Q: What does LDA (VWN) give for the (110) surface of MoIr [P4/mmm] (5.8 Å film) (remark: doubtful: it includes the strain energy of another functional's geometry)?
A: The surface formation energy is 3.7 J m⁻².

Q: What does EAM (force field) give for the AgMoPt2(1 1 0) surface [#123] (7.9 Å thick)?
A: The surface formation energy is 2.0 J m⁻².

Q: What does PBEsol give for the Cu2MoTi5(1 0 0) surface [#139] (4.4 Å thick)?
A: The surface formation energy is 2.0 J m⁻².

Task: estimate the HSE06 result for the Ge2Mn3SiZr3(10-10) surface [#189] (11.3 Å thick) (remark: doubtful: it includes the strain energy of another functional's geometry).
Answer: surface formation energy 2.3 J m⁻²